- Ru solute atom in the [001]-tilt Σ5 (210) symmetric grain boundary of bcc W, one solute per 0.90 nm² of GB, occupying the W site that is most compressed: DFT-r2SCAN (remark: this method missed its lab check) solute segregation energy, referenced to a substitutional site in bulk W (negative values favour segregation) -1.05 eV